Computed values

Compound, Space group, Case, Method, Remark, Result, measured
Hf1 O9 Pb3 Ti2, Cmmm, -, AM05, -, calculated band gap Eg 2.07 eV, -
Al1 Mn1 Ni1, P6_3/mmc, -1% uniaxial strain along [1-100], DFT-PBE, -, lattice constant a 4.108 angstrom; unit cell dimension c 5.142 angstrom; volumetric mass density 6.172 g cm⁻³; average nearest-neighbor distance 2.438 angstrom; shortest bond length from Ni to its first coordination sphere 2.371 angstrom; longest Ni bond length in the first coordination shell 2.716 angstrom, -
Hg1 I2, -, "sheet, on the lattice of CdI2", DFT-HSE06, -, VBM depth below vacuum 6.98 eV, -
Nb1 Se1 Te1, P6_3mc, -, PBE+D3(BJ), -, cell volume per atom 23.5 Å3/atom, -
wurtzite AlP, P63mc, -, DFT-PBEsol, -, elastic tensor component C13 45.45 GPa; elastic tensor component C33 172.3 GPa; elastic tensor component C44 36.10 GPa; VRH Poisson's ratio 0.282; HV (empirical estimate) 6.690 GPa; polycrystalline longitudinal sound velocity 7.870 km/s, "AlP (zincblende, F-43m): Knoop hardness = 500 kgf/mm² (300 K)"
ordered PbS0.5Se0.5, -, "sheet, +4% uniaxial strain along a shortest lattice vector", DFT-PBEsol, -, lateral strain ε_lat (in-plane) -2.281 %, -
ordered Ge0.875Si0.125, P3m1, -, DFT-PBE, -, enthalpy of formation 0.02 eV per atom, -
Mn1 Sn1 Zr1, P-62m, -, DFT-PBE, -, lattice constant a 7.115 angstrom; unit cell dimension c 4.069 angstrom, -
cubic BaTiO3, Pm-3m, +0.5% uniaxial strain along [110], vdW-DF-C09, -, average electron effective mass 0.56 m₀, "unstrained BaTiO3 (phase not stated): electron mass = 10 m_e (smallest effective mass, slightly oxygen-deficient)"
ordered Sn0.5Ge2.5V2, Imm2, -, PET-OMat-S (machine-learned potential), without LO-TO splitting, maximum zone-center phonon frequency (no LO-TO splitting) 299 1/cm, -
Ca1 S8 Ti4, R-3m, -2% uniaxial strain along [11-20], DFT-PBE, -, lattice constant a 6.845 angstrom; unit cell dimension c 20.52 angstrom; volumetric mass density 2.957 g cm⁻³; average nearest-neighbor distance 2.454 angstrom; shortest bond length from Ca to its first coordination sphere 2.791 angstrom; longest Ca bond length in the first coordination shell 2.794 angstrom, -
ordered Rb0.5Li0.5CuTe, P-3m1, -, DFT-PBE, without LO-TO splitting, maximum zone-center phonon frequency (no LO-TO splitting) 264 1/cm, -